Relaxed structures from a DFT study of interstitial H near the interface of HfO2 on Ge(001)

They can include metastable forms and reference structures, such as a clean host or a free molecule. Learned potentials proposed many of the starting structures, and made any amorphous part.

A periodic cell (Ge88H5Hf37O86, charge -1), relaxed in r2SCAN:
216
Lattice="11.3521 0 0 0 11.3521 0 -0.0988 -0.4446 27.7928" pbc="T T T"
Ge 11.09 8.82 0.443
Ge 0.425 2.446 0.457
Ge 8.187 5.513 0.544
Ge 5.891 7.948 0.492
Ge 2.715 0.031 0.625
Ge 3.359 4.997 0.605
Ge 8.767 0.014 0.672
Ge 5.171 3.231 0.668
Ge 9.846 7.05 1.677
Ge 7.104 9.808 1.709
Ge 4.246 1.38 1.947
Ge 1.51 4.112 1.914
Ge 4.223 6.895 1.929
Ge 10.121 1.434 2.048
Ge 1.326 9.902 1.975
Ge 6.97 4.103 2.071
Ge 11.339 5.635 3.14
Ge 8.509 8.441 3.25
Ge 5.706 11.236 3.217
Ge 2.797 8.411 3.267
Ge 2.818 2.705 3.443
Ge 8.54 2.763 3.378
Ge 5.661 5.618 3.469
Ge 0.032 11.289 3.502
Ge 7.113 1.274 4.723
Ge 9.963 4.268 4.7
Ge 1.388 6.989 4.693
Ge 4.256 9.851 4.672
Ge 4.239 4.154 4.819
Ge 7.11 7.077 4.774
Ge 9.896 9.829 4.769
Ge 1.442 1.348 4.902
Ge 8.502 -0.096 6.192
Ge 5.706 2.729 6.163
Ge -0.008 2.839 6.188
Ge 2.811 5.598 6.169
Ge 8.55 5.656 6.159
Ge -0.005 8.418 6.151
Ge 5.656 8.475 6.161
Ge 2.893 11.244 6.2
Ge 7.132 4.198 7.548
Ge 4.304 1.323 7.616
Ge 9.913 1.393 7.569
Ge 1.423 4.22 7.641
Ge 4.235 7.035 7.576
Ge 9.944 7.043 7.631
Ge 1.421 9.842 7.58
Ge 7.073 9.863 7.614
Ge 0.011 -0.018 8.953
Ge 2.87 2.759 9.004
Ge 8.523 2.812 9.016
Ge 5.713 5.624 8.962
Ge 2.8 8.414 9.019
Ge 8.506 8.474 9.034
Ge 5.707 -0.072 9.062
Ge 0.014 5.646 9.057
Ge 1.417 1.366 10.427
Ge 4.315 4.198 10.38
Ge 4.235 9.834 10.399
Ge 9.933 9.961 10.395
Ge 7.136 1.383 10.455
Ge 9.967 4.206 10.453
Ge 7.103 7.03 10.456
Ge 1.377 7.069 10.525
Ge 2.809 -0.11 11.798
Ge 5.685 2.764 11.848
Ge 2.842 5.536 11.785
Ge 5.635 8.444 11.846
Ge 8.608 0.037 11.893
Ge 0.038 2.802 11.891
Ge 8.593 5.658 11.878
Ge 11.274 8.596 11.891
Ge 4.16 1.352 13.18
Ge 7.262 4.079 13.222
Ge 4.138 7.009 13.216
Ge 7.059 9.997 13.153
Ge 1.363 4.312 13.322
Ge 10.092 1.363 13.433
Ge 10.009 7.09 13.373
Ge 1.435 9.922 13.356
Ge 5.853 5.666 14.314
Ge 2.227 7.927 14.496
Ge 8.203 8.377 14.546
Ge 5.539 -0.077 14.552
Ge 2.669 2.632 14.633
Ge 9.047 3.161 14.711
H 10.056 4.331 14.689
O 6.782 7.219 14.723
Ge 0.4 6.09 14.795
Ge 0.344 0.17 14.949
H 3.084 5.502 15.439
O 4.599 10.086 15.4
H 6.373 0.808 15.533
O 1.586 1.421 15.595
O 3.81 3.243 15.782
O 5.799 5.247 16.054
O 2.533 8.388 16.196
O 8.009 8.789 16.288
O 3.017 5.675 16.379
O 10.864 10.968 16.385
O 8.793 2.91 16.475
O 8.409 5.897 16.714
Hf 6.554 7.116 16.863
O 11.206 8.014 17.107
O 4.21 0.612 17.342
O 4.886 7.952 17.303
Hf 3.976 9.736 17.301
O 7.994 0.49 17.467
O 5.807 3.016 17.507
Hf 7.525 4.18 17.516
Hf 1.68 6.97 17.476
O 2.003 10.55 17.505
Hf 4.104 4.306 17.552
Hf 6.102 1.06 17.899
Hf 2.306 1.174 17.868
O 2.278 3.245 17.918
O 0.18 5.668 17.928
Hf 0.142 9.819 18.087
Hf 9.754 6.798 18.234
Hf 8.091 9.856 18.151
O 6.034 10.253 18.154
Hf 9.653 1.616 18.421
O 5.847 5.561 18.411
O 7.604 7.69 18.539
O 0.411 1.212 18.641
O 2.794 5.633 18.775
O 10.457 3.51 18.933
O 9.761 10.985 18.874
O 8.035 2.716 19.043
O 8.319 5.238 19.018
O 1.686 8.278 18.962
O 9.782 8.722 19.013
Hf 0.961 4.21 19.139
O 3.861 9.828 19.461
O 5.677 0.951 19.815
O 4.205 3.715 19.782
O 2.797 1.064 19.85
Hf 6.779 6.415 19.965
O 10.167 6.261 20.139
O 7.654 10.182 20.132
O 0.554 10.286 20.068
Hf 9.116 4.027 20.492
O 5.948 8.148 20.53
Hf 5.603 10.207 20.463
O 10.067 1.554 20.68
O 1.218 2.915 20.74
Hf 2.372 9.111 20.716
Hf 0.851 0.892 20.827
Hf 3.375 5.448 20.759
Hf 4.386 2.063 20.876
O 1.269 5.434 20.868
Hf 9.521 10.189 20.907
O 3.316 7.353 21.285
O 7.829 5.398 21.369
O 5.338 5.758 21.459
O 10.488 4.365 21.921
Hf 10.914 6.657 21.93
O 9.431 8.456 21.916
O 4.139 9.536 21.986
O 1.944 10.824 22.042
O 8.118 3.018 22.095
O 0.825 8.293 22.066
O 5.381 0.279 22.199
O 10.805 -0.269 22.307
O 8.316 0.048 22.378
O 3.048 4.368 22.441
Hf 5.127 7.728 22.402
O 3.174 1.724 22.456
O 5.333 3.088 22.473
Hf 1.001 3.942 22.523
Hf 9.538 1.668 22.712
Hf 6.749 4.458 22.792
O 6.709 9.117 22.837
O 0.315 1.995 23.129
Hf 3.602 -0.158 23.285
O 6.734 6.624 23.395
Hf 0.583 9.786 23.425
O 0.801 5.805 23.472
O 9.556 6.414 23.454
Hf 6.738 -0.283 23.728
Hf 8.357 8.145 23.717
Hf 3.795 3.183 23.914
O 4.557 7.445 24.33
O 2.436 9.749 24.26
O 10.318 8.996 24.448
O 9.605 3.375 24.453
O 1.789 3.654 24.55
O 4.953 10.417 24.63
O 9.419 0.944 24.66
O 6.836 1.544 24.705
O 4.88 4.678 24.698
O 7.381 4.479 24.751
O 2.995 1.364 24.872
O 7.985 9.881 24.923
O 0.326 -0.206 25.075
Hf 1.016 1.708 25.075
Hf 9.351 5.326 25.115
Hf 6.05 6.253 25.295
Hf 1.467 5.71 25.403
O 8.079 6.96 25.505
Hf 3.657 8.834 25.581
Hf 9.744 10.572 25.605
Hf 8.325 2.381 25.654
O 2.182 7.49 25.792
O 11.031 5.68 26.14
O 11.19 2.396 26.611
O 5.245 7.784 26.642
O 2.682 4.825 26.796
H 0.31 8.014 26.92
O 8.53 0.571 26.996
O 8.648 4.086 26.979
H 5.57 2.4 27.052
O 3.391 9.933 27.246
O 1.549 0.812 27.618
O 6.683 6.012 27.626
O 9.881 9.762 27.604

A periodic cell (Ge88H5Hf37O86, charge -1), relaxed in r2SCAN:
216
Lattice="11.3521 0 0 0 11.3521 0 -0.0988 -0.4446 27.7928" pbc="T T T"
Ge 0.322 2.392 0.504
Ge 8.13 5.462 0.54
Ge 5.845 7.879 0.503
Ge 11.075 8.688 0.49
Ge 2.613 0 0.624
Ge 5.06 3.146 0.618
Ge 3.275 4.917 0.597
Ge 8.772 11.228 0.693
Ge 9.781 6.962 1.712
Ge 7.045 9.729 1.721
Ge 4.164 1.32 1.946
Ge 1.434 4.052 1.932
Ge 4.157 6.806 1.912
Ge 6.874 4.014 2.015
Ge 1.269 9.832 1.99
Ge 10.054 1.338 2.089
Ge 11.262 5.556 3.17
Ge 2.759 8.347 3.246
Ge 5.633 11.17 3.21
Ge 8.451 2.697 3.347
Ge 8.447 8.37 3.264
Ge 5.6 5.539 3.441
Ge 2.745 2.64 3.453
Ge 11.334 11.208 3.527
Ge 7.037 1.214 4.709
Ge 9.867 4.175 4.705
Ge 1.33 6.93 4.672
Ge 4.192 9.776 4.674
Ge 4.174 4.1 4.815
Ge 7.036 7 4.767
Ge 9.827 9.759 4.784
Ge 1.377 1.275 4.915
Ge 5.645 2.672 6.146
Ge 11.301 8.352 6.134
Ge 11.276 2.763 6.188
Ge 2.741 5.55 6.154
Ge 8.479 5.596 6.157
Ge 5.611 8.424 6.155
Ge 2.849 11.196 6.197
Ge 8.43 11.208 6.181
Ge 4.248 1.286 7.614
Ge 9.847 1.312 7.581
Ge 7.05 4.141 7.55
Ge 1.353 4.162 7.623
Ge 4.164 6.991 7.557
Ge 9.892 6.985 7.609
Ge 1.366 9.781 7.561
Ge 7.016 9.821 7.622
Ge 5.613 5.578 8.948
Ge 11.306 -0.113 8.95
Ge 2.843 2.763 8.983
Ge 8.471 2.77 9.004
Ge 11.316 5.601 9.03
Ge 2.761 8.389 9.013
Ge 8.515 8.463 9.009
Ge 5.654 -0.091 9.055
Ge 1.382 1.316 10.328
Ge 7.053 7.006 10.339
Ge 7.079 1.359 10.45
Ge 9.919 4.169 10.437
Ge 4.169 9.834 10.409
Ge 4.226 4.199 10.452
Ge 1.321 7.037 10.494
Ge 9.929 9.877 10.49
Ge 2.735 -0.082 11.794
Ge 0.035 2.719 11.785
Ge 2.752 5.616 11.849
Ge 8.496 5.663 11.78
Ge 5.656 8.439 11.752
Ge 8.603 0.062 11.879
Ge 5.683 2.784 11.855
Ge 0.004 8.524 11.988
Ge 4.128 1.38 13.148
Ge 7.059 9.976 13.096
Ge 7.252 4.109 13.236
Ge 4.187 7.059 13.197
Ge 1.34 4.172 13.264
Ge 9.875 7.043 13.325
Ge 10.073 1.413 13.422
Ge 1.409 10.004 13.479
Ge 5.864 5.725 14.321
Ge 5.524 -0.081 14.438
Ge 10.861 5.176 14.505
Ge 9.192 3.354 14.61
Ge 8.206 8.424 14.558
Ge 3.228 8.856 14.618
Ge 2.722 2.673 14.666
O 6.767 7.284 14.766
Ge 0.348 0.37 15.019
O 4.459 10.071 15.314
H 3.066 5.753 15.38
H 6.294 0.628 15.563
O 1.635 1.557 15.696
O 3.868 3.305 15.795
H -0.022 5.474 15.918
O 5.724 5.356 16.068
O 2.687 8.469 16.241
O 2.904 5.725 16.326
O 8.051 8.812 16.313
O 8.946 2.989 16.381
O 10.82 -0.003 16.533
O 8.447 5.924 16.681
Hf 6.616 7.146 16.899
O 0.002 8.149 17.086
O 8.016 0.474 17.28
O 4.998 8.083 17.34
O 4.313 0.665 17.403
O 5.873 3.093 17.485
Hf 7.633 4.207 17.493
Hf 4.151 4.409 17.507
Hf 1.764 7.117 17.497
Hf 4.07 9.849 17.547
O 2.08 10.643 17.515
Hf 2.395 1.268 17.932
O 2.313 3.327 17.937
O 0.262 5.771 17.909
Hf 6.236 1.167 17.976
Hf 9.799 1.603 18.031
Hf 9.838 6.933 18.177
Hf 8.134 9.932 18.151
Hf 0.196 10.012 18.153
O 6.086 10.339 18.209
O 5.985 5.603 18.412
O 7.725 7.697 18.561
O 0.487 1.155 18.682
O 10.533 3.427 18.835
O 2.905 5.723 18.753
O 9.713 -0.181 18.933
O 8.107 2.567 18.861
O 9.842 8.898 18.855
O 8.49 5.16 19.017
O 1.821 8.417 18.985
Hf 0.969 4.282 19.126
O 3.945 9.913 19.572
O 4.272 3.743 19.789
O 5.766 1.004 19.886
O 2.856 1.115 19.895
Hf 6.916 6.425 19.985
O 10.275 6.616 20.045
O 0.489 10.333 20.144
O 7.718 10.208 20.152
Hf 9.13 3.772 20.46
O 6.031 8.161 20.532
Hf 5.72 10.256 20.586
O 1.276 2.975 20.714
Hf 3.431 5.462 20.746
O 1.322 5.497 20.826
Hf 2.424 9.128 20.806
Hf 0.877 0.974 20.918
O 10.158 1.699 20.869
Hf 4.433 2.103 20.923
Hf 9.584 10.282 20.946
O 7.922 5.297 21.316
O 3.381 7.374 21.288
O 5.406 5.762 21.429
O 10.518 4.47 21.725
Hf 10.91 6.709 21.886
O 9.472 8.523 21.908
O 4.197 9.565 22.035
O 8.101 2.963 22.099
O 0.892 8.296 22.067
O 1.982 10.85 22.064
O 5.422 0.333 22.262
O 10.847 -0.261 22.393
O 8.364 0.049 22.421
O 3.04 4.409 22.449
Hf 5.176 7.746 22.387
O 3.192 1.754 22.475
Hf 0.994 3.996 22.495
O 5.328 3.124 22.556
Hf 9.527 1.66 22.814
Hf 6.785 4.477 22.76
O 6.735 9.197 22.81
O 0.362 2.019 23.082
Hf 3.632 -0.116 23.341
O 6.77 6.684 23.333
O 0.771 5.82 23.449
O 9.537 6.425 23.402
Hf 0.644 9.767 23.451
Hf 8.377 8.174 23.69
Hf 6.771 -0.259 23.797
Hf 3.733 3.235 23.957
O 2.527 9.7 24.209
O 4.607 7.486 24.313
O 9.638 3.39 24.433
O 1.717 3.663 24.544
O 10.388 8.934 24.451
O 7.234 1.518 24.725
O 7.355 4.612 24.682
O 5.002 10.517 24.697
O 9.818 0.936 24.761
O 4.802 4.715 24.792
O 2.901 1.375 24.869
O 8.084 9.912 24.904
Hf 0.893 1.672 25.065
Hf 9.305 5.368 25.08
O 0.486 -0.338 25.159
Hf 6.055 6.274 25.272
Hf 1.422 5.694 25.398
O 8.09 7.027 25.481
Hf 3.648 8.803 25.609
Hf 9.866 10.47 25.652
Hf 8.673 2.28 25.824
O 2.195 7.461 25.777
O 10.982 5.687 26.113
O 11.008 2.33 26.654
O 5.227 7.775 26.652
O 2.539 4.765 26.812
O 8.634 4.085 26.947
O 8.63 0.45 27.012
H 5.43 2.3 27
H 0.301 7.876 26.975
O 3.301 9.933 27.222
O 1.449 0.795 27.622
O 6.672 5.99 27.578
O 9.884 9.629 27.619

A periodic cell (Ge88H5Hf37O86, charge -1), relaxed in r2SCAN:
216
Lattice="11.3521 0 0 0 11.3521 0 -0.0988 -0.4446 27.7928" pbc="T T T"
Ge 11.077 8.822 0.412
Ge 0.406 2.467 0.465
Ge 8.183 5.523 0.518
Ge 5.882 7.959 0.488
Ge 2.704 0.049 0.599
Ge 8.756 0.012 0.654
Ge 5.14 3.24 0.653
Ge 3.326 5.012 0.65
Ge 9.841 7.043 1.656
Ge 7.092 9.81 1.701
Ge 4.229 1.383 1.938
Ge 1.489 4.099 1.95
Ge 4.223 6.903 1.938
Ge 1.312 9.907 1.945
Ge 10.108 1.424 2.041
Ge 6.956 4.107 2.039
Ge 11.305 5.619 3.147
Ge 8.496 8.428 3.231
Ge 5.683 11.229 3.204
Ge 2.777 8.414 3.252
Ge 8.515 2.756 3.353
Ge 2.799 2.681 3.451
Ge 5.654 5.606 3.46
Ge 0.016 11.272 3.488
Ge 7.094 1.266 4.699
Ge 9.925 4.242 4.706
Ge 1.366 6.977 4.667
Ge 4.237 9.842 4.668
Ge 4.225 4.141 4.804
Ge 7.097 7.064 4.763
Ge 9.879 9.81 4.75
Ge 1.421 1.321 4.899
Ge 5.685 2.707 6.142
Ge 2.781 5.581 6.139
Ge 11.323 8.387 6.128
Ge 5.64 8.457 6.15
Ge 11.315 2.801 6.185
Ge 8.512 5.635 6.163
Ge 2.869 11.223 6.202
Ge 8.479 11.24 6.161
Ge 7.084 4.171 7.546
Ge 4.197 7.012 7.545
Ge 4.29 1.309 7.603
Ge 9.889 1.341 7.568
Ge 1.399 4.197 7.612
Ge 9.924 7.019 7.615
Ge 1.396 9.796 7.557
Ge 7.063 9.855 7.593
Ge -0.025 -0.111 8.947
Ge 5.627 5.586 8.947
Ge 5.691 -0.093 9.044
Ge 2.839 2.736 8.98
Ge 8.495 2.781 8.991
Ge -0.011 5.61 9.035
Ge 2.782 8.39 9.004
Ge 8.494 8.459 9.012
Ge 1.403 1.289 10.353
Ge 7.117 1.36 10.435
Ge 4.231 4.176 10.412
Ge 9.944 4.164 10.424
Ge 7.036 7.022 10.363
Ge 4.218 9.813 10.38
Ge 1.354 7.038 10.498
Ge 9.925 9.878 10.454
Ge 2.81 -0.119 11.774
Ge 0.024 2.683 11.799
Ge 5.664 2.75 11.825
Ge 2.76 5.544 11.839
Ge 8.504 5.657 11.751
Ge 5.621 8.42 11.81
Ge 8.599 0.025 11.887
Ge -0.037 8.508 11.962
Ge 7.255 4.087 13.148
Ge 7.039 9.983 13.111
Ge 4.168 1.333 13.165
Ge 4.171 6.969 13.207
Ge 1.316 4.137 13.272
Ge 9.869 7.011 13.33
Ge 10.077 1.354 13.432
Ge 1.47 9.927 13.363
Ge 5.865 5.651 14.298
Ge 5.551 -0.088 14.542
Ge 10.805 5.102 14.506
H 1.369 7.062 14.48
Ge 8.169 8.382 14.526
Ge 2.669 2.583 14.628
Ge 9.118 3.294 14.604
Ge 2.517 8.103 14.558
O 6.751 7.233 14.692
Ge 0.344 0.145 14.955
O 4.583 10.089 15.372
H 6.42 0.773 15.505
O 1.579 1.398 15.587
O 3.802 3.173 15.773
H 11.254 5.363 15.931
O 5.833 5.244 16.024
O 7.994 8.823 16.247
O 8.739 3.017 16.321
O 2.997 5.731 16.328
O 2.61 8.467 16.267
O 10.914 10.869 16.376
O 8.457 5.944 16.661
Hf 6.57 7.139 16.847
O -0.023 7.919 17.017
O 4.283 0.637 17.349
O 4.935 8 17.307
Hf 4.035 9.793 17.339
Hf 4.027 4.445 17.407
O 8.081 0.519 17.501
O 5.81 3.047 17.478
Hf 7.509 4.195 17.464
Hf 1.799 6.907 17.463
O 2.059 10.593 17.536
Hf 6.179 1.123 17.927
Hf 2.384 1.208 17.869
O 2.293 3.274 17.924
O 0.241 5.631 17.939
Hf 0.221 9.712 18.065
Hf 8.152 9.846 18.149
Hf 9.816 6.739 18.188
O 6.093 10.297 18.151
O 5.85 5.601 18.363
Hf 9.718 1.569 18.519
O 7.606 7.72 18.516
O 0.473 1.244 18.648
O 2.793 5.616 18.852
O 9.841 8.644 18.858
O 9.838 10.919 18.885
O 8.053 2.74 18.994
O 10.479 3.492 18.964
O 8.33 5.272 18.957
O 1.748 8.278 18.954
Hf 0.992 4.187 19.187
O 3.917 9.855 19.475
O 5.732 0.985 19.833
O 2.861 1.073 19.853
O 4.229 3.737 19.898
Hf 6.778 6.449 19.916
O 7.7 10.194 20.124
O 0.62 10.268 20.056
O 10.192 6.184 20.174
Hf 9.093 4.063 20.45
O 5.966 8.176 20.511
Hf 5.658 10.243 20.471
O 10.072 1.408 20.652
Hf 2.422 9.124 20.706
Hf 0.93 0.86 20.793
O 1.27 2.887 20.786
Hf 3.395 5.433 20.82
Hf 4.431 2.081 20.92
O 1.241 5.416 20.94
Hf 9.523 10.378 20.973
O 7.847 5.453 21.32
O 3.345 7.366 21.296
O 5.364 5.785 21.456
O 10.453 4 21.93
Hf 10.974 6.737 21.916
O 9.51 8.57 21.914
O 8.066 3.035 22.032
O 4.18 9.568 21.992
O 2.001 10.836 22.034
O 0.885 8.315 22.097
O 5.418 0.323 22.206
O 10.885 -0.192 22.36
O 8.355 0.151 22.369
Hf 5.159 7.764 22.381
O 3.202 1.759 22.498
O 5.34 3.145 22.544
O 3.053 4.427 22.539
Hf 1.02 3.916 22.571
Hf 9.633 1.851 22.735
Hf 6.78 4.504 22.741
O 6.753 9.18 22.782
Hf 3.644 -0.124 23.292
O 0.369 2.019 23.269
O 9.544 6.426 23.365
O 6.752 6.674 23.375
Hf 0.61 9.83 23.441
O 0.693 5.76 23.485
Hf 6.787 -0.226 23.714
Hf 8.381 8.187 23.665
Hf 3.832 3.223 23.985
O 4.586 7.483 24.314
O 2.453 9.829 24.288
O 9.55 3.393 24.417
O 10.344 9.026 24.452
O 9.373 0.976 24.625
O 1.817 3.685 24.627
O 4.994 10.428 24.621
O 6.781 1.578 24.746
O 7.36 4.537 24.708
O 3.071 1.4 24.928
O 4.828 4.722 24.869
O 7.998 9.897 24.896
O 0.326 -0.171 25.114
Hf 9.346 5.371 25.06
Hf 1.095 1.716 25.169
Hf 6.058 6.289 25.282
Hf 1.442 5.725 25.415
O 8.114 6.991 25.475
Hf 8.298 2.395 25.649
Hf 3.677 8.859 25.558
Hf 9.746 10.61 25.584
O 2.186 7.512 25.718
O 10.993 5.726 26.13
O 11.169 2.432 26.628
O 5.243 7.808 26.642
O 8.625 4.105 26.945
O 2.55 4.9 26.901
H 0.298 8.026 26.887
O 8.527 0.584 26.987
H 5.523 2.395 27.039
O 3.391 9.941 27.241
O 1.557 0.86 27.592
O 6.694 6.045 27.613
O 9.867 9.765 27.584

A periodic cell (Ge88H5Hf37O86, charge +1), relaxed in r2SCAN:
216
Lattice="11.3521 0 0 0 11.3521 0 -0.0988 -0.4446 27.7928" pbc="T T T"
Ge 11.075 8.849 0.413
Ge 0.4 2.496 0.471
Ge 8.19 5.549 0.526
Ge 5.888 7.975 0.493
Ge 2.698 0.088 0.591
Ge 3.349 5.037 0.647
Ge 8.75 0.034 0.661
Ge 5.156 3.265 0.662
Ge 9.845 7.071 1.661
Ge 7.095 9.828 1.706
Ge 4.235 1.408 1.933
Ge 1.497 4.134 1.935
Ge 4.232 6.926 1.945
Ge 1.314 9.941 1.938
Ge 10.11 1.443 2.041
Ge 6.967 4.135 2.046
Ge 11.313 5.646 3.143
Ge 2.789 8.45 3.244
Ge 8.502 8.452 3.235
Ge 5.686 11.25 3.2
Ge 2.807 2.713 3.441
Ge 8.527 2.783 3.352
Ge 0.022 -0.056 3.488
Ge 5.663 5.631 3.465
Ge 7.103 1.288 4.687
Ge 9.939 4.263 4.705
Ge 1.381 7.006 4.652
Ge 9.889 9.832 4.75
Ge 4.25 9.869 4.672
Ge 4.236 4.165 4.801
Ge 7.109 7.086 4.764
Ge 1.43 1.348 4.888
Ge 5.698 2.726 6.131
Ge 2.793 5.612 6.126
Ge -0.01 8.41 6.115
Ge 2.878 -0.098 6.197
Ge 8.489 -0.086 6.153
Ge 11.328 2.82 6.181
Ge 8.524 5.655 6.159
Ge 5.658 8.48 6.151
Ge 7.1 4.181 7.537
Ge 4.212 7.035 7.54
Ge 1.41 9.819 7.548
Ge 4.301 1.34 7.597
Ge 9.901 1.356 7.565
Ge 1.417 4.223 7.594
Ge 9.95 7.037 7.597
Ge 7.088 9.877 7.59
Ge -0.007 -0.093 8.943
Ge 5.641 5.597 8.929
Ge 5.695 -0.078 9.025
Ge 2.859 2.783 8.973
Ge 8.513 2.796 8.99
Ge 0.001 5.62 9.017
Ge 2.795 8.415 8.997
Ge 8.546 8.487 8.996
Ge 1.417 1.331 10.326
Ge 7.085 7.029 10.3
Ge 7.12 1.362 10.41
Ge 4.241 4.218 10.426
Ge 9.971 4.178 10.422
Ge 4.228 9.839 10.377
Ge 1.366 7.045 10.475
Ge 9.977 9.885 10.474
Ge 8.529 5.681 11.722
Ge 5.657 8.393 11.731
Ge 2.81 -0.066 11.756
Ge 0.048 2.695 11.807
Ge 5.679 2.767 11.799
Ge 8.6 0.025 11.856
Ge 2.743 5.58 11.863
Ge 0.013 8.472 11.989
Ge 7.272 4.105 13.093
Ge 7.075 9.921 13.053
Ge 4.172 1.385 13.17
Ge 4.225 6.981 13.19
Ge 1.327 4.159 13.308
Ge 9.881 6.996 13.345
Ge 10.042 1.359 13.39
Ge 1.495 9.957 13.367
Ge 5.881 5.614 14.301
Ge 5.578 -0.12 14.421
Ge 10.789 5.079 14.534
Ge 8.155 8.343 14.537
Ge 9.078 3.285 14.562
Ge 3.3 8.782 14.576
Ge 2.623 2.56 14.682
O 6.742 7.19 14.727
Ge 0.241 0.136 14.919
O 4.508 10.014 15.231
H 6.383 0.561 15.546
O 1.47 1.375 15.528
H 0.665 8.56 15.72
O 5.842 5.157 16.02
H 11.229 5.355 15.958
O 3.523 2.812 16.149
O 8.589 2.971 16.235
O 2.836 8.424 16.205
O 3.046 5.6 16.346
O 7.931 8.765 16.253
O 10.86 10.893 16.385
O 0.353 8.143 16.527
O 8.435 5.851 16.703
Hf 6.572 7.069 16.88
O 4.353 0.566 17.385
Hf 1.946 6.926 17.373
O 4.991 8.001 17.37
O 2.133 10.646 17.423
O 8.186 0.424 17.519
O 5.734 2.967 17.52
Hf 7.426 4.096 17.456
Hf 4.104 9.807 17.533
Hf 3.979 4.351 17.566
Hf 2.449 1.306 17.69
O 0.227 5.869 17.904
Hf 6.277 1.055 17.992
O 6.156 10.273 18.032
O 2.118 3.327 18.088
Hf 0.319 9.846 18.067
Hf 8.223 9.758 18.129
Hf 9.657 6.554 18.265
O 9.997 8.511 18.335
O 5.791 5.565 18.373
O 0.477 1.102 18.572
Hf 9.746 1.472 18.555
O 7.648 7.627 18.584
O 1.837 8.331 18.848
O 7.981 2.605 18.939
O 10.407 3.491 18.899
O 2.776 5.658 18.874
O 8.218 5.14 19.007
O 9.863 10.789 19.034
Hf 0.838 4.327 19.233
O 3.986 9.875 19.566
O 2.868 1.125 19.747
O 4.221 3.731 19.849
O 5.755 0.891 19.879
Hf 6.708 6.375 19.966
O 0.787 10.271 20.005
O 7.683 10.098 20.092
O 10.127 6.098 20.215
Hf 8.998 3.932 20.495
O 5.929 8.116 20.535
O 9.988 1.462 20.633
Hf 1.025 0.877 20.701
Hf 2.428 9.108 20.726
Hf 5.722 10.203 20.659
O 1.198 2.924 20.753
Hf 3.36 5.415 20.83
Hf 4.422 2.052 20.875
O 1.188 5.468 20.983
Hf 9.394 10.475 21.104
O 3.312 7.334 21.319
O 7.784 5.365 21.358
O 5.309 5.745 21.504
O 10.404 3.918 21.933
Hf 10.964 6.744 21.937
O 9.477 8.608 21.887
O 2.004 10.838 22.021
O 8.009 2.989 22.102
O 0.86 8.335 22.088
O 4.143 9.529 22.056
O 10.893 -0.131 22.33
O 5.385 0.319 22.262
O 8.278 0.196 22.394
O 3.152 1.749 22.427
Hf 5.112 7.731 22.417
O 5.308 3.099 22.481
O 3.002 4.39 22.511
Hf 0.984 3.896 22.596
O 6.709 9.245 22.71
Hf 9.651 1.891 22.786
Hf 6.707 4.476 22.817
Hf 3.606 -0.114 23.317
O 0.355 2.047 23.352
O 9.525 6.459 23.357
O 6.752 6.714 23.374
Hf 0.59 9.871 23.434
O 0.632 5.729 23.507
Hf 8.346 8.205 23.643
Hf 6.733 -0.184 23.817
Hf 3.825 3.203 23.939
O 4.573 7.477 24.344
O 2.418 9.844 24.304
O 9.55 3.405 24.435
O 10.309 9.065 24.412
O 9.301 0.979 24.625
O 1.844 3.686 24.642
O 4.925 4.726 24.649
O 4.973 10.433 24.651
O 6.723 1.633 24.794
O 7.39 4.56 24.756
O 3.092 1.389 24.886
O 7.955 9.891 24.894
O 0.286 -0.144 25.113
Hf 9.362 5.392 25.066
Hf 1.112 1.721 25.228
Hf 6.083 6.312 25.299
Hf 1.442 5.72 25.437
O 8.115 7.019 25.461
Hf 3.648 8.858 25.581
Hf 9.715 10.623 25.589
Hf 8.279 2.431 25.678
O 2.157 7.517 25.707
O 10.999 5.726 26.162
O 11.154 2.46 26.632
O 5.232 7.819 26.649
O 2.653 4.929 26.857
H 0.284 8.053 26.883
O 8.506 0.6 26.986
H 5.535 2.439 27.039
O 8.647 4.125 26.961
O 3.365 9.959 27.235
O 1.569 0.91 27.556
O 6.699 6.063 27.595
O 9.856 9.788 27.578
